{"formula": "Pd2GeSi", "sg": "Pmn21", "case": "(010) surface, 11.6 Å film", "xc": "r2SCAN meta-GGA", "electron work function [eV]": 4.8}